First-principles data

LuTaN2 (P63/mmc) by PET-OMAD-S (machine-learned potential) => Hill-averaged shear modulus GH 173.3 GPa, Hill-averaged Young's modulus 419.4 GPa, elastic constant C11 469.2 GPa, elastic constant C12 146.1 GPa, elastic constant C13 121.4 GPa, elastic constant C33 453.3 GPa
ordered InTa0.5Nb0.5O4 (P2, #3) by HSE06@PBE => computed Eg^dir 5.480 eV
MgAs2O6 (P-421m, #113) by HSE06 => computed bandgap 1.95 eV
Ba2AuP (R3m) by PET-OMat-S (machine-learned potential) => formation energy from the elements -0.88 eV per atom
PdAuIn4 (P4/mmm) by MS-PBEl => V/N 22.6 Å³/atom
TiPtS4 (P2/m) by r2SCAN+D3(BJ) => V/N 19.1 Å³/atom
SrSiCl6 (Fm-3m, #225) by r2SCAN (remark: doubtful) => hole eff. mass (directional harmonic avg.) 2.197 mₑ
PbBeZn2Te4 (P3m1, #156) by PBEsol => V/N 29.8 Å³/atom
BaMg2La (Fm-3m, #225) by PBEsol => computed bandgap 0.00 eV
V3Fe4 (I4/mmm), -1% biaxial strain in the (001) plane by r2SCAN (remark: doubtful) => density of electronic states g(E) within roughly 0.2 eV on either side of the Fermi level 0.453 states/eV per atom, spin polarization near the Fermi level -2.04 %, highest spin moment of any atom 2.373 μ_B
cesium tetrabromomanganate(II) (I4/mmm, #139) by HSE06 (remark: not the ground state) => me* 0.38 mₑ
CsRbSb2O5 (P1, #1) by r2SCAN (remark: doubtful) => me* 1.86 mₑ